Calculated properties

| Compound | Space group | Method | E_f [eV/atom] |
|---|---|---|---|
| Co₂Be | I4/mcm, tetragonal | PBEsol | -0.1 |